First-principles data

compound  space group  system  theory  remark  result
La2ScRh4Ge3  C222  point defect Sb_Ge (8-fold site), 1/9 substitution  PET-OMat-S (machine-learned potential)  -  substitution energy -0.23 eV
In3GaAs4  Pmm2  point defect Pb_In (site 2 of 2), 1/12 substitution  r2SCAN  -  substitution energy 1.37 eV
Sn2HgBi2  P-1  -  r2SCAN  -  mean density of states in a window of roughly ±0.2 eV centred on EF 0.439 states/eV per atom
PtPd3Au2  P4/mmm  point defect V_Au⁰, 24 atoms per supercell  HSE06  -  mean density of states in a window of roughly ±0.4 eV centred on EF 0.805 states/eV per atom
zinc(II) oxide (ZnO)  I4/m  (100) face, 8.2 Å thick  HSE06  -  surface energy per unit area 0.60 J/m²
lutetium sesquitelluride (Lu2Te3)  Fddd  (001) face, 18.9 Å thick  SOGGA  doubtful: it includes the strain energy of another functional's geometry  surface energy per unit area 0.43 J/m²
Zr3AlS  Cmcm  Hf substituting for Zr (15-fold site), 1 in 18  PBEsol  -  mean density of states in a window of roughly ±0.4 eV centred on EF 0.686 states/eV per atom
Ti3Cu(110) surface  P4/mmm  4.0 Å thick  r2SCAN+rVV10  -  workfunction 4.17 eV
In4GaAl3Sb8  Fmm2  -  HSE12  -  theoretical max. energy gap near EF 1.167 eV; theoretical energy gap between occupied and unoccupied states 1.167 eV
In3Ga3SeTe5  Cm  2D sheet, 1-layer  PET-OMAD-S+D3(BJ) (machine-learned potential)  -  formation energy per atom -0.14 eV per atom
FePt2Au  R-3m  -  r2SCAN  -  mean density of states in a window of roughly ±0.2 eV centred on EF 0.590 states/eV per atom; ⟨vF⟩ 6.216 10⁵ m/s; spin polarization near the Fermi level -39.45 %; maximum site-projected spin moment 3.294 Bohr magnetons
L12 Co3Pd  -  -  PBEsol  -  incompressibility 217 GPa
Ga2Al3As4Sb  Imm2  -  PET-MAD-S 1.6 (machine-learned potential)  -  V/N 24.1 Å³ per atom
Ba4La3YTe8  R-3m  point defect V_Te⁰ (next to 3 Ba and 3 La), 32 atoms per supercell  r2SCAN  -  mean density of states in a window of roughly ±0.4 eV centred on EF 0.581 states/eV per atom
K3NaCu4S4  C2/m  -  PBEsol  -  V/N 20.3 Å³ per atom
Cu2ZnGeS2Se2(010) surface  Pmn21  13.2 Å thick  WC  -  ionization potential 5.10 eV